[HISS] 2H-WSe2, point defect P_{Se}, net magnetization 1 μB (q = 0), 0 μB (q = -1) (remark: this method missed its lab check): charge-state transition level (0/-) referenced to the VBM = 0.10 eV, charge-state transition level (0/-) under the CBM = 1.44 eV
[r2SCAN with HSE06 band edges] monoclinic Al3YN4 in Cm, point defect Rh_{Y}, ordered alloy, under the most favorable growth conditions for the defect, Δμ_Rh = -0.1 eV and Δμ_Y = -2.89 eV relative to the elemental phases (remark: the host itself is unstable; the chemical potentials are unsure; an unsure finite-size correction; not checked against measurements): formation energy at the VBM for charge state +4 = -0.33 eV, formation energy at the VBM for charge state +3 = -1.04 eV, formation energy at the VBM for charge state -3 = 11.72 eV
[rev-vdW-DF2] conversion of adsorbed HCOOH to adsorbed CHOH plus adsorbed oxygen on Ir(211) covered beforehand by 1.6 hfac per nm², 1.82 nm² cell, hfac: hexafluoroacetylacetonate: O-C separation at the saddle point for the dissociating bond = 1.90 Å, abs(ν_imag) at the TS, rigid slab = 262 cm-1, net atomic Bader charges summed over the adsorbate in the transition state = -0.38 e, ZPE correction to the forward barrier = -0.03 eV
[ωB97X-D3(BJ)] reactant complex of the gas-phase ligand exchange TaH3Cp2 + Zn(C2H5)2 → TaH2(C2H5)Cp2 + ZnH(C2H5), spin singlet: zinc–hydrogen distance for the bond that the reaction forms = 1.94 Å, Zn-H MBO (bond formed on reaction) = 0.21
[DFT (r2SCAN)] zinc blende InP in F-43m, Cd_{In}–H_{i} pair, charge 0, atom: P with 1 Cd at 2.48 Å and 3 In at 2.54 to 2.55 Å, 2.5 Å from the defect: ground-state Bader charge of P = -0.82 e, Bader charge difference Δq of P (defective minus pristine crystal) = 0.00 e
[DD-PBE0 on HSE06 geometries] diamond cubic Si in Fd-3m, Au on Si's site next to In on Si's site, charge 0, spin 1, about C3v symmetry, nucleus: Si with 3 Si at 2.33 to 2.35 Å and 1 In at 2.54 Å, 4.26 Å from the atom with the most spin, mean of 3 alike (remark: the ground state is unsure; the isotropic part lacks core polarization): isotropic part of the ²⁹Si hyperfine tensor = -5.46 MHz, axial component b of the ²⁹Si hyperfine tensor (A∥ = a + 2b) = -2.93 MHz
[PBEsol with a finer k-mesh on r2SCAN+rVV10 geometries] shorted capacitor of wurtzite Al0.67Sc0.33N (0001) on Ti-ended TiN(111) and under W(110), 8 cation planes thick, ordered alloy with zigzag chains of the rarer cation, rock-salt TiN and bcc W strained to fit the film, abrupt single-domain model, polarized away from the top interface (remark: the same calculation in HSE06 missed its lab check; the bottom electrode is strained by up to 5.6%): electron injection barrier at the electrode from which the polarization points away = 0.81 eV, electron injection barrier at the electrode to which the polarization points = 1.51 eV, hole Schottky barrier height with polarization pointing away from the interface = 2.09 eV, Schottky barrier for holes Φ_Bp (P toward the contact) = 1.39 eV
[DFT (LDA)] polar orthorhombic (Pca21) ZrO2 with Al on 3.12% of the cation sites and Cl on 1.56% of the anion sites, stress-free, one quasi-random Zr31AlO63Cl cell, uniform polarization reversal through the tetragonal structure (remark: not checked against measurements): polarization switching barrier = 33.2 meV per formula unit, reaction energy of polarization switching, E_final − E_initial, without dopant rearrangement = 26.5 meV per formula unit, P_s = ΔP/2 along the c axis = 48.4 μC/cm2